Simulation summary

compound & space group & system & theory & remark & result \\
\hline
rhombohedral Al$_{3}$ScO$_{6}$ & R-3, #148 & - & TASK & doubtful & reciprocal of the direction-averaged inverse hole effective mass 3.742 m_e \\
rhombohedral ordered Si$_{0.2}$Ge$_{0.8}$ & R-3m, #166 & under 1.5 GPa & r²SCAN & - & reciprocal of the direction-averaged inverse hole effective mass 0.092 m_e \\
orthorhombic Na$_{2}$PtS$_{2}$ & Immm, #71 & +0.8% strain applied along the [010] axis & optPBE-vdW & - & reciprocal of the direction-averaged inverse hole effective mass 1.226 m_e; E(ε) − E(0) 0.212 meV per atom; uniaxial stress σ (positive in tension) 0.568 GPa \\
rhombohedral K$_{2}$MgC$_{2}$O$_{6}$ & R-3m, #166 & - & rSCAN & doubtful & reciprocal of the direction-averaged inverse hole effective mass 1.764 m_e \\
cubic KTaO$_{3}$ & - & biaxially strained by -1% in the (110) plane & r²SCAN & doubtful & reciprocal of the direction-averaged inverse hole effective mass 1.456 m_e \\
columbite-type CaNb$_{2}$O$_{6}$ & - & - & r²SCAN & - & reciprocal of the direction-averaged inverse hole effective mass 2.518 m_e \\
monoclinic C$_{8}$H$_{6}$N$_{2}$S$_{6}$ & P2$_{1}$/c, #14 & under 1 GPa & mTASK & - & reciprocal of the direction-averaged inverse hole effective mass 1.152 m_e \\
rhombohedral HfTeHI & R3m, #160 & shear strain of +6.75% between the [1-100] and [0001] directions & SOGGA11 & - & reciprocal of the direction-averaged inverse hole effective mass 0.597 m_e \\
GaAlSe3 & Cmc21 & +2.4% biaxial strain in the (010) plane, other dimensions held & r2SCAN+D3(BJ) & - & reciprocal of the direction-averaged inverse hole effective mass 0.576 m_e; E(ε) − E(0) 12.26 meV per atom; ⟨σ$_{∥}$⟩ (tension positive) 3.530 GPa \\
scheelite LuVO$_{4}$ & - & shear strain of +2.25% between the [001] and [100] directions & EV93 & - & reciprocal of the direction-averaged inverse hole effective mass 2.259 m_e \\
palmierite-type Ba3Nb2O8 & R-3m & - & HSE & doubtful: the result may have an error that comes from the set-up or the analysis & reciprocal of the direction-averaged inverse hole effective mass 2.170 m_e \\
monoclinic Si$_{4}$H$_{8}$N$_{2}$S$_{2}$ & C2/c, #15 & biaxially strained by -2% in the (100) plane & r2SCAN+rVV10 & - & reciprocal of the direction-averaged inverse hole effective mass 3.976 m_e; E(ε) − E(0) 0.623 meV per atom; ⟨σ$_{∥}$⟩ (tension positive) -0.374 GPa \\